crystal & space group & functional & result \\
\hline
InScTe3(0 1 0) surface & Cmc21 & r2SCAN+rVV10 & VBM depth below vacuum 5.46 eV \\
CeFe3B2 & Cmmm & DFT-r2SCAN & incompressibility 159 GPa \\
Zn2Co3Ge2(01-12) surface & R-3m & DFT-r2SCAN & E_surf 1.40 J/m² \\
Ga3CuAs2Te2 & P-4m2 & a photovoltaic cell's simulation (drift-diffusion, with HSE06's gap and AMSET on r2SCAN's bands) & optical-to-electrical conversion efficiency under 520 nm laser irradiation 16.9 %; J–V curve fill factor at a laser wavelength of 520 nm 75 %; zero-bias spectral responsivity (SR) at a laser wavelength of 520 nm 414 mA/W; PV cell open circuit voltage under laser light (λ = 520 nm) 0.55 V \\